Relaxed structures from a DFT study of the gas-phase ligand exchange Rh(acac)(cod) + AlH(CH3)2 → RhH(cod) + Al(acac)(CH3)2; acac: acetylacetonate, cod: 1,5-cyclooctadiene

They can include metastable forms and fragments. Learned potentials proposed many of the starting structures.

The products' complex (1 Al, 15 C, 26 H, 2 O and 1 Rh atoms, singlet), relaxed in ωB97X-D3(BJ):
45
pbc="F F F"
Rh 1.592 0.175 -0.481
C -2.336 -2.906 1.688
H -1.613 -2.721 2.498
H -2.224 -3.958 1.385
H -3.355 -2.733 2.059
C -1.989 -2.021 0.521
O -0.833 -2.209 0.017
C -2.899 -1.056 0.064
H -3.864 -0.966 0.562
C -2.604 -0.194 -1.006
C -3.597 0.85 -1.443
H -4.531 0.811 -0.866
H -3.136 1.844 -1.33
H -3.815 0.712 -2.513
O -1.511 -0.219 -1.657
C 1.825 2.306 -0.734
H 2.107 2.448 -1.784
C 0.482 2.053 -0.467
H -0.191 1.991 -1.327
C -0.191 2.297 0.875
H 0.295 3.144 1.382
H -1.232 2.613 0.701
C -0.196 1.052 1.779
H -0.307 1.347 2.84
H -1.079 0.44 1.538
C 1.023 0.17 1.616
H 0.857 -0.881 1.87
C 2.339 0.613 1.537
H 3.126 -0.131 1.71
C 2.755 2.072 1.644
H 3.732 2.13 2.147
H 2.053 2.61 2.299
C 2.859 2.772 0.273
H 2.812 3.87 0.399
H 3.852 2.56 -0.156
Al -0.016 -1.331 -1.417
C 2.051 -1.87 -0.367
H 3.107 -1.717 -0.668
H 2.027 -2.268 0.659
H 1.709 -2.692 -1.025
C -0.055 -2.557 -2.95
H -0.295 -3.593 -2.65
H -0.82 -2.25 -3.684
H 0.909 -2.591 -3.486
H 1.177 -0.012 -2.053

An intermediate (1 Al, 15 C, 26 H, 2 O and 1 Rh atoms, singlet), relaxed in ωB97X-D3(BJ):
45
pbc="F F F"
Rh 0.695 0.614 0.566
C 1.153 1.356 -3.761
H 2.046 0.806 -4.104
H 1.475 2.357 -3.443
H 0.452 1.427 -4.604
C 0.571 0.601 -2.587
O 1.077 0.853 -1.47
C -0.488 -0.322 -2.85
H -0.944 -0.256 -3.839
C -0.995 -1.295 -2.002
C -2.215 -2.082 -2.41
H -1.96 -3.153 -2.442
H -2.989 -1.957 -1.637
H -2.617 -1.769 -3.383
O -0.517 -1.627 -0.851
C -0.431 2.502 0.666
H -0.008 3.082 -0.161
C -1.292 1.466 0.338
H -1.505 1.31 -0.726
C -2.203 0.723 1.29
H -3.131 1.3 1.462
H -2.501 -0.209 0.785
C -1.524 0.368 2.623
H -1.646 1.179 3.357
H -2.03 -0.507 3.059
C -0.044 0.046 2.448
H 0.219 -1.003 2.611
C 0.999 0.983 2.592
H 1.982 0.587 2.873
C 0.825 2.462 2.873
H 1.778 2.956 2.622
H 0.666 2.633 3.954
C -0.305 3.11 2.052
H -0.107 4.188 1.951
H -1.266 3.03 2.579
Al 1.129 -1.925 -0.121
C 0.87 -3.238 1.318
H 1.638 -3.153 2.107
H 0.936 -4.267 0.921
H -0.115 -3.147 1.805
C 2.405 -2.308 -1.565
H 3.374 -2.637 -1.149
H 2.046 -3.124 -2.217
H 2.612 -1.438 -2.21
H 1.887 -0.526 0.679

The reactants' complex (1 Al, 15 C, 26 H, 2 O and 1 Rh atoms, singlet), relaxed in ωB97X-D3(BJ):
45
pbc="F F F"
Rh -0.503 -0.052 0.382
C 0.341 0.625 -3.793
H -0.263 0.454 -4.694
H 1.374 0.288 -3.972
H 0.374 1.701 -3.563
C -0.198 -0.109 -2.601
O 0.465 0.114 -1.482
C -1.276 -0.955 -2.708
H -1.694 -1.099 -3.705
C -1.815 -1.776 -1.659
C -2.695 -2.933 -2.063
H -3.271 -3.291 -1.2
H -3.369 -2.651 -2.885
H -2.052 -3.751 -2.427
O -1.608 -1.621 -0.434
C 0.843 1.211 1.411
H 1.806 1.129 0.898
C -0.143 1.972 0.765
H 0.137 2.412 -0.2
C -1.354 2.6 1.426
H -1.066 3.53 1.95
H -2.05 2.898 0.626
C -2.066 1.626 2.377
H -1.652 1.695 3.394
H -3.128 1.902 2.465
C -1.958 0.192 1.876
H -2.875 -0.238 1.457
C -0.97 -0.714 2.301
H -1.197 -1.782 2.194
C 0.158 -0.39 3.26
H 0.88 -1.217 3.204
H -0.215 -0.371 4.3
C 0.872 0.928 2.907
H 1.92 0.874 3.238
H 0.428 1.775 3.452
Al 2.286 -0.593 -1.295
C 2.175 -1.819 0.256
H 1.242 -2.412 0.282
H 2.281 -1.322 1.234
H 3.001 -2.551 0.18
C 3.428 1.019 -1.13
H 3.899 1.12 -0.136
H 4.251 0.997 -1.867
H 2.865 1.951 -1.316
H 2.391 -1.37 -2.708
